First-principles data

According to r2SCAN+rVV10, the reaction O-[C3H9Si]* + Y(MeCp)3 → O-Y(MeCp)2* + [C3H9Si]MeCp (Y(MeCp)3 = tris(methylcyclopentadienyl)yttrium) at a full inhibitor layer of (dimethylamino)trimethylsilane (bound by SiMe3(NMe2) + H* → SiC3H9* + C2H7N; 2.5 per nm²) on amorphous HfO2 surface bearing 6.7 OH groups per nm² (surface cell area 1.19 nm²) (remark: not checked against measurements; from a constrained structure, not a true saddle; one patch of a glass that a learned potential made) has a transition-state energy relative to the separated reactants of 2.99 eV and a barrier height measured from the adsorbed state of 3.89 eV.

At the rev-vdW-DF2//r2SCAN+rVV10 level, the reaction [I]* + Ru(EtCp)2 → EtCp* + [I]Ru(EtCp)* (Ru(EtCp)2 = bis(ethylcyclopentadienyl)ruthenium) at a full inhibitor layer of iodoethane (bound by EtI → C2H5* + I*; 1.7 per nm²), less one molecule per cell, on bare TiN(100) (1.78 nm² cell) (remark: not checked against measurements) shows a transition-state energy relative to the separated reactants of 0.66 eV, a barrier height measured from the adsorbed state of 2.00 eV, a ΔE_rxn (separated reactants → adsorbed products) of -0.05 eV and an energy of the separated products relative to the separated reactants of 1.91 eV.